DFT (r2SCAN) predicts that hexagonal Re (P63/mmc, #194) (under (0001)[2-1-10] shear, all other stress components relaxed) (remark: in r2SCAN the structure is unstable, or nearly so, even before it's strained) has a Re–Re distance for the most elongated Re–Re neighbor pair under 0% shear strain of 2.740 Å, a Re–Re distance for the most elongated Re–Re neighbor pair under 1.4% shear strain of 2.756 Å, a Re–Re distance for the most elongated Re–Re neighbor pair under 3.5% shear strain of 2.782 Å, a Re–Re distance for the most elongated Re–Re neighbor pair under 7% shear strain of 2.828 Å, a Re–Re distance for the most elongated Re–Re neighbor pair under 10.5% shear strain of 2.877 Å and a Re–Re distance for the most elongated Re–Re neighbor pair under 12.2% shear strain of 2.903 Å.
hybrid DFT (HSE06) predicts that a technetium-on-tin substitution in rutile SnO2 (charge +1, spin 1, about C2h symmetry, nucleus: Sn with 6 O at 2.05 to 2.14 Å, 3.73 Å from the atom with the most spin, mean of 4 alike) (remark: the isotropic part lacks core polarization) has a smallest-magnitude principal value of the ¹¹⁹Sn hyperfine tensor of -32.2 MHz, a principal ¹¹⁹Sn hyperfine coupling constant of intermediate magnitude of -32.3 MHz and a tin-119 hyperfine tensor eigenvalue with the largest absolute value of -40.6 MHz.
B2GP-PLYP-D3(BJ)//ωB97X-D3(BJ) predicts that the gas-phase ion-pair formation e⁻ + NbCl4(OtBu) → NbCl3(OtBu)⁺ + Cl⁻ + e⁻ (remark: not checked against measurements) has a thermochemical threshold at 0 K of 6.38 eV.
r2SCAN ΔSCF predicts that a Ga atom (with a share of the trapped electrons; neighbours O at 1.91, 2.03, 2.05 and 2.19 Å; nearest metal Ga at 2.51 Å; 1.6 Å from the defect) at an O vacancy (charge 0; the missing O was bonded to 3 Ga; nearest metals Ga at 1.6 Å, Ga at 1.6 Å, Ga at 2.7 Å, Ga at 3.1 Å and Ga at 3.6 Å) in amorphous Ga2O3 (remark: not checked against measurements; a learned potential made the glass) has a Ga 2p XPS binding energy shift vs. the mean over Ga atoms in the defect-free film of -0.37 eV.
r2SCAN+rVV10 predicts that O2 on F-terminated TiN(111), with a full F layer occupying the next N layer's sites (molecularly adsorbed at 1.08 per nm²) (remark: an idealized termination; a bond of the surface opens) has a sum of the net atomic Bader charges over the adsorbate of -1.21 e, a work function change upon adsorption of 0.82 eV and an adsorbate spin magnetic moment from Hirshfeld partitioning (absolute value) of 0.00 μ_B.
harmonic transition-state theory on RPBE//rev-vdW-DF2 gives the reaction Mo((CH3)3CN)2(N(CH3)2)* → Mo((CH3)3CN)(N(CH3)2)* + (CH3)3CN* on Mo/Si-terminated tetragonal MoSi2(110) (remark: the saddle has no imaginary mode on a rigid slab) a log10(kf/s⁻¹) at 200 °C of 1.0, a log10(kf/s⁻¹) at 300 °C of 3.0, a log10(kf/s⁻¹) at 400 °C of 4.5 and a log10 of the reverse rate constant in s⁻¹ at 300 °C, per site at unit coverages of -4.7.
hybrid DFT (HSE06) predicts that a complex of a gallium-on-zirconium substitution and an oxygen monovacancy in monoclinic ZrO2 (charge 0, spin 1/2, on the O site with 3 Zr at a mean 2.09 Å, about C1 symmetry, nucleus: Zr with 7 O at 2.06 to 2.29 Å, 3.4 Å from the atom with the most spin) (remark: hardly checked against measurements for such a metal; this charge is never the stable one; the orbital term is left out, and may be large; the isotropic part lacks core polarization) has a b(⁹¹Zr) (axial hf coupling, A∥ = a + 2b) of 0.40 MHz.
RPBE//rev-vdW-DF2 predicts that the SiH2I2* → SiHI2* + H* step on a CoSi(100) slab with Co/Si termination and 2.6 acac per nm² already adsorbed (1.56 nm² cell, acac: acetylacetonate) (remark: the clean surface's cell may differ in width; the clean surface's value is doubtful) has a transition-state destabilisation relative to the clean surface, both energies referenced to the gas (positive = less stable) of 0.97 eV.
optB86b-vdW on r2SCAN geometries gives osmium diffusion via vacancies in cubic NiSi2 (Fm-3m, #225) (Ni-site substitutional–vacancy pair, vacancy also on the Ni site) (remark: not checked against measurements; activation energies built on it missed their lab check) an activation energy for migration in three dimensions of 4.11 eV and a maximum saddle-point energy of the dopant-moving jumps, with the lowest dopant–vacancy pair as zero of 4.11 eV.
DFT (r2SCAN) gives Mg substituting for Al at the (211) twin boundary of θ-CuAl2 (2.71 solute atoms/nm²) (remark: may include another fault beside the boundary) a minimum Mg–Cu separation of 2.64 Å, a minimum Mg–Al separation of 2.75 Å, a Bader charge on the magnesium solute of 1.60 e and a Δδn (normal expansion, relative to clean GB) of 0.09 Å.
HISS gives a complex of an arsenic-on-silicon substitution and a silicon monovacancy in 4H-SiC (P63mc, #186) (Si h site and Si k site, spin polarization 3 μB at q=0, 2 μB at q=-1, metastable atomic arrangement at q=-1) (remark: the same atoms are lower as another defect; the spin is unsure; such values missed their lab check) an E_rel (q = 0, from the q = -1 geometry) of 0.42 eV, a S (q = 0, from the q = -1 geometry) of 6.3, an effective phonon energy at charge 0, 0/-1 configuration coordinate of 59 meV, an E_rel (q = -1, from the q = 0 geometry) of 0.37 eV, a S (q = -1, from the q = 0 geometry) of 5.4 and an effective phonon energy at charge -1, 0/-1 configuration coordinate of 59 meV.
r2SCAN+rVV10 predicts that the etch step (*N)2SiF2 + HF(g) → (*N)SiF3 + *NH (HF breaking the Si-N back bond, with a neighbouring group of the surface as the proton's relay; once the site has reacted with 1 HF) on amorphous Si3N4 with 4.3 NH2 and 4.3 NH per nm² (at the Si that starts bonded to F at 1.59, F at 1.60, N at 1.72 and N at 1.73 Å, whose 1.73 Å bond breaks, 1.16 nm² cell) (remark: this method missed its lab check on barriers; its edge-sharing tetrahedra may be unusually reactive; one patch of a glass that a learned potential made; one site of one small amorphous model; the surface is metastable, as it has a lower form) has an Ea (from the adsorbed state) of 1.11 eV, a transition-state energy relative to the separated reactants of 0.28 eV and a backward barrier of 1.64 eV.